DFT results

Y2PtAu3Al4 (space group P-4m2)
functional: DFT (r2SCAN)
unscreened free-carrier plasma energy ħω_p: 5.21 eV
lowest of the three principal unscreened plasma energies: 3.95 eV
position of the lowest plasmon resonance: 12.54 eV
plasmonic FOM (−Re ε/Im ε) at 633 nm: 0.53
solar-weighted absorptance of an optically thick sample: 36 %
fraction of daylight transmitted by a 10-nm-thick film: 40 %

hexagonal zirconium silver germanide (Zr5AgGe3) (space group P63/mcm)
functional: DFT (r2SCAN)
unscreened free-carrier plasma energy ħω_p: 2.48 eV
lowest of the three principal unscreened plasma energies: 1.48 eV
position of the lowest plasmon resonance: 16.57 eV
solar-weighted absorptance of an optically thick sample: 45 %
fraction of daylight transmitted by a 10-nm-thick film: 24 %
energy width ΔE of the hyperbolic window: 0.00 eV

tetragonal intermetallic Nb4Ru5Zn (space group P4/mmm)
functional: DFT (r2SCAN)
unscreened free-carrier plasma energy ħω_p: 3.81 eV
lowest of the three principal unscreened plasma energies: 1.68 eV
position of the lowest plasmon resonance: 13.76 eV
solar-weighted absorptance of an optically thick sample: 41 %
fraction of daylight transmitted by a 10-nm-thick film: 13 %
energy width ΔE of the hyperbolic window: 0.00 eV

monoclinic intermetallic ZnGa2Al4 (space group P21/m)
functional: DFT (r2SCAN)
unscreened free-carrier plasma energy ħω_p: 9.27 eV
lowest of the three principal unscreened plasma energies: 8.73 eV
position of the lowest plasmon resonance: 14.65 eV
plasmonic FOM (−Re ε/Im ε) at 633 nm: 2.7
solar-weighted absorptance of an optically thick sample: 9 %
fraction of daylight transmitted by a 10-nm-thick film: 10 %